{"formula": "amorphous SiO₂ with one OH group per six Si atoms (Si₃₆O₇₅H₆ model)", "case": "one NH3 molecule, at the transition state in the bottleneck of one simulation cell, within a ring of 9 Si and 9 O, centered 1.73 Å from the nearest atom of the unperturbed glass, shortest contact H···O 1.88 Å", "xc": "r2SCAN+rVV10", "remark": "the glass is a bond-switching model", "Bader charge of the molecule [e]": 0.06, "longest bond length in the molecule [Å]": 1.026, "largest displacement of an atom of the glass [Å]": 2.00, "strain energy of the glass [eV]": 2.27, "strain energy that stays once the gas is removed [eV]": 0.12}
{"formula": "polar tetragonal (P4mm) PbTiO₃(001) slab between the (001) faces of two short-circuited platinum electrodes", "case": "25 cation planes thick, ending in PbO, fcc Pt strained to fit the film, abrupt single-domain model, at the interface that the polarization points toward", "xc": "r2SCAN+rVV10", "remark": "not checked against measurements", "distance from the film's outermost cations to the electrode's first plane [Å]": 2.68, "buckling of the electrode's first plane [Å]": 0.04, "Bader charge of the nearer half of the electrode [e/nm²]": -2.11, "mean Bader charge of the film's outermost O [e]": -1.16, "greatest height of the film's O beyond its outermost cations [Å]": -0.48}
{"formula": "the gas-phase reaction Zr(OMe)4(NMe3) → Zr(OMe)4 + NMe3", "xc": "PBE0-D3(BJ)", "Zr-N distance to the leaving ligand in the reactant [Å]": 2.508, "total Wiberg-Mayer bond order to the leaving ligand": 0.23, "relaxed force constant of the bond that breaks [N/m]": 63, "Bader charge on the leaving ligand in the reactant [e]": 0.06, "electronic dissociation energy to unrelaxed fragments [kJ/mol]": 109}
{"formula": "RuO4 adsorbed on bare amorphous InGaZnO4", "case": "coverage 0.86 per nm², intact", "xc": "RPBE-D3//r2SCAN+rVV10", "remark": "not checked against measurements; one small patch, and a learned potential made the glass", "adsorption energy (negative if bound) [eV]": -0.33}
{"formula": "a free-standing (111) film of 5 cation layers cut from polar orthorhombic (Pca21) HfO2", "case": "polar axis c, 1×2 cell, with 3 × (F⁻ added on the positive face and O replaced by F on the negative face) per 90 Å² cell", "xc": "one-shot HSE06 on r2SCAN+rVV10 orbitals and geometries", "remark": "this method missed its lab check; the k-mesh can miss a band edge", "ionisation energy (from the bulk band edge, polarization's positive face) [eV]": 8.11, "ionisation energy (from the bulk band edge, polarization's negative face) [eV]": 7.39}
{"formula": "amorphous In-Ga-Zn-O (In:Ga:Zn = 2:1:3)", "case": "H atom (neighbours Zn at 1.59 Å (which has 2 O), In at 2.33 Å (5 O); nearest O at 2.84 and 2.86 Å) at an O vacancy holding two H (charge +2; as one H on metal and a hydroxyl; the missing O was bonded to 1 In and 2 Zn; nearest metals Zn at 1.9 Å, In at 2.2 Å, Zn at 2.4 Å, In at 3.1 Å and Zn at 3.6 Å)", "xc": "HSE06 on r2SCAN geometries", "remark": "such values missed their lab check, which had only other elements; a learned potential made the glass", "quadrupole coupling C_Q of ²H [MHz]": 0.064, "field-gradient asymmetry η": 0.10}
{"formula": "two-atom system of uncharged Na and Fe in free space", "case": "lowest state found, classical two-body scattering using the repulsive portion of V(R), COM collision energy", "xc": "scalar-relativistic CCSD(T)", "remark": "not checked against measurements", "momentum-transfer cross section (at 100 eV) [Å²]": 2.76, "momentum-transfer cross section (at 300 eV) [Å²]": 1.52, "momentum-transfer cross section (at 1000 eV) [Å²]": 0.705, "momentum-transfer cross section (at 3000 eV) [Å²]": 0.325}
{"formula": "SiO₂/Si(001) interface with a nearby oxygen vacancy", "case": "0.0 Å into the Si from interface 1, total charge 0, reaction: Si-Si + HF → Si-F + H-Si", "xc": "r2SCAN+rVV10", "remark": "one path at one site in one model; an end point may not be fully relaxed; the path dips below its start; the path dips below its end; the reactants have a lower arrangement; not checked against measurements", "reaction energy (final less initial state) [eV]": -0.18}
{"formula": "isolated P adatom on the bare InP(110) surface", "xc": "transition-state theory on HSE06//r2SCAN+rVV10 with r2SCAN+rVV10's prefactor", "remark": "the same calculation in r2SCAN+rVV10 missed its lab check on barriers", "rate per path of hopping in the easiest direction (25 °C) [s⁻¹]": 2.9, "rate per path of hopping in the easiest direction (100 °C) [s⁻¹]": 930, "rate per path of hopping in the easiest direction (250 °C) [s⁻¹]": 670000, "rate per path of hopping in the easiest direction (400 °C) [s⁻¹]": 2.6e+07}
{"formula": "α-Ti", "sg": "P6₃/mmc", "case": "vacancy-assisted diffusion of substitutional Mg on Ti sites, path: the lowest for long-range travel within one plane", "xc": "RPBE", "migration barrier [eV]": 0.63}
{"formula": "Mo (110), bare", "case": "reaction MoO2Cl2 → MoO2Cl* + Cl* at a full inhibitor layer of trichloro(propyl)silane (bound by Si(nPr)Cl3 → SiC3H7* + 3 Cl*; 2.0 per nm²), less one molecule per cell,, surface cell area 1.54 nm²", "xc": "rev-vdW-DF2//r2SCAN+rVV10", "remark": "not checked against measurements; the inhibitors move aside, over an unknown barrier; the reference layer relaxed to a lower form", "reaction energy (from the separated reactants to the adsorbed products) [eV]": -3.96}
{"formula": "atomic Cl adsorbed on Cu(100), with half a layer of Cl in fourfold hollows (c(2×2))", "case": "coverage 0.99 per nm²", "xc": "rev-vdW-DF2", "shortest bond from adsorbate Cl to surface Cu [Å]": 2.38}
{"formula": "cleavage of chlorine from surface-bound Al(CH₃)₂Cl, with Al(CH₃)₂ and Cl both staying adsorbed, on θ-CuAl₂(001) terminated by aluminum", "xc": "harmonic transition-state theory on optB88-vdW//rev-vdW-DF2", "remark": "the same calculation in rev-vdW-DF2 missed its lab check on barriers", "log10 of the forward rate constant in s⁻¹ (200 °C)": 8.0, "log10 of the forward rate constant in s⁻¹ (300 °C)": 8.8, "log10 of the forward rate constant in s⁻¹ (400 °C)": 9.3, "log10 of the backward rate constant in s⁻¹ (300 °C, per site at unit coverages)": 12.4, "log10 of the reaction probability per collision from the gas (300 °C)": 0.0}
{"formula": "Si(111) capped by a monolayer of H, one on each topmost Si", "case": "etch step (*Si)3SiH + HF(g) + NH3(g) → (*Si)3SiF + H2(g) + NH3(g) (HF replacing H, with NH3 as the proton's relay), 1.15 nm² supercell", "xc": "ωB97M-V//r2SCAN+rVV10", "remark": "r2SCAN+rVV10 missed its lab check on barriers", "activation barrier (from the adsorbed state) [eV]": 0.82, "transition-state energy (relative to the separated reactants) [eV]": 0.03, "reverse barrier (from the adsorbed products) [eV]": 1.18}
{"formula": "the gas-phase dissociative ionization e⁻ + SnHEt3 → SnEt3 + H⁺ + 2 e⁻", "xc": "r2SCAN-D4//ωB97X-D3(BJ)", "remark": "not checked against measurements", "thermochemical threshold energy at 0 K [eV]": 16.67}
{"formula": "amorphous SiO₂ with 4.1 OH per 100 Å² of surface", "case": "reaction [C2H3O2]* + WF6 → F* + [C2H3O2]WF5 at a full inhibitor layer of acetic acid (bound by AcOH + OH* → C2H3O2* + H2O; 3.4 per nm²), 1.45 nm² supercell, gas pressure 10 Pa", "xc": "transition-state theory on r2SCAN+rVV10", "remark": "not checked against measurements; an unconfirmed saddle; one patch of a glass that a learned potential made; the slab has a lower form; with estimated vibrations", "Arrhenius activation energy of the reaction from the adsorbed state (400 °C) [eV]": 1.20, "log10 of the prefactor of the reaction from the adsorbed state in s⁻¹ (400 °C)": 10.6, "log10 of the rate constant of the reaction from the adsorbed state in s⁻¹ (400 °C)": 1.7, "log10 of the reverse rate constant in s⁻¹ (400 °C)": -1.6, "log10 of the reaction probability per collision (400 °C)": -11.5}
{"formula": "gas-phase reaction HfCpCl3 + SiH(NH2)3 → HfHCl3 + Si(NH2)3(cyclo[CHCHCHCHCH])", "case": "second reactant: a molecular model of a hydride on nitride; surface modeled: silicon nitride", "xc": "transition-state theory with Eckart tunneling on PW6B95-D3(BJ)//ωB97X-D3(BJ)", "remark": "not checked against measurements; another of the model's groups binds in the highest saddle, which may lie too low", "log10 of the rate constant in cm³ molecule⁻¹ s⁻¹ (100 °C, high-pressure limit)": -37.1, "log10 of the rate constant in cm³ molecule⁻¹ s⁻¹ (200 °C, high-pressure limit)": -31.4, "log10 of the rate constant in cm³ molecule⁻¹ s⁻¹ (300 °C, high-pressure limit)": -28.7, "log10 of the rate constant in cm³ molecule⁻¹ s⁻¹ (400 °C, high-pressure limit)": -26.9}
{"formula": "Al-doped polar orthorhombic Hf₀.₅Zr₀.₅O₂ (Pca2₁) with Al on 6.25% of cation sites and charge-compensating vacancies on 1.56% of O sites", "case": "no applied stress, one quasirandom Hf₁₅Zr₁₅Al₂O₆₃ supercell, single-domain homogeneous reversal by way of the T phase (P4_2/nmc)", "xc": "LDA", "remark": "not checked against measurements; the tetragonal structure is distorted", "switching barrier [meV per formula unit]": 48.1, "energy of the reversed state relative to the start, with the dopants left in place [meV per formula unit]": 37.7, "spontaneous polarization (half the charge switched along c) [μC/cm²]": 47.0}
{"formula": "bare Ru(0001)", "case": "tricarbonyl(trimethylenemethane)ruthenium adsorbed on a full inhibitor layer of butylphosphonic acid (bound by BuPO3H2 → PC4H10O3* + ½ H2; 5.7 per nm²), 1.57 nm² cell, gas at 10 Pa", "xc": "transition-state theory on rev-vdW-DF2//r2SCAN+rVV10", "remark": "not checked against measurements; the reference layer relaxed to a lower form; with estimated vibrations", "log10 of the equilibrium fractional coverage by the intact molecule, ignoring reactions (250 °C)": -10.2}
{"formula": "magnesium- and silicon-codoped wurtzite AlN, with 16.7% and 16.7% of cation sites occupied, respectively", "case": "(0001)-oriented film at +1% biaxial strain, single Al₃₂Mg₈Si₈N₄₈ special quasirandom structure", "xc": "r2SCAN+rVV10", "density [g/cm³]": 3.184, "effective polar phonon frequency (perpendicular to c) [cm-1]": 636, "effective polar phonon frequency (along c) [cm-1]": 594}
{"formula": "Co(CH₃N(CH₂)CH₂CH₂N(CH₃)CH₃)* dissociating to Co* + CH₃N(CH₂)CH₂CH₂N(CH₃)CH₃* on CoSi(100) terminated by both Co and Si", "xc": "rev-vdW-DF2", "remark": "DFT didn't follow the whole path", "Co-N distance in the transition state (breaking bond) [Å]": 3.38, "magnitude of the transition state's imaginary frequency (rigid slab) [cm-1]": 71, "net Bader charge on the adsorbate in the transition state [e]": 0.04, "zero-point correction to the forward barrier [eV]": -0.04}
{"formula": "Zn substituting for Al at the 180° domain wall on (10-10) in wurtzite AlN", "case": "IDB* zigzag wall, q = -1, 93 Å² of wall per defect", "xc": "PBEsol on r2SCAN+rVV10 geometries", "remark": "not checked against measurements; uncorrected for its images' field, which can attract the wall", "binding energy to the wall (positive if they attract) [eV]": 0.052, "size of its energy difference between the two domains [eV]": 0.000}
{"formula": "gas-phase dissociative ionization e⁻ + AlH2(NEtMe) → AlH2⁺ + NEtMe + 2 e⁻", "xc": "r2SCAN-D4//ωB97X-D3(BJ)", "remark": "not checked against measurements", "thermochemical threshold energy at 0 K [eV]": 11.01}
{"formula": "CH₃NH₂ on the Al/Co-terminated (110) surface of CoAl", "xc": "rev-vdW-DF2", "remark": "this method missed its lab check on binding energies", "harmonic free energy of adsorption at 10 Pa (200 °C) [eV]": 0.17, "harmonic free energy of adsorption at 10 Pa (300 °C) [eV]": 0.42, "harmonic free energy of adsorption at 10 Pa (400 °C) [eV]": 0.67}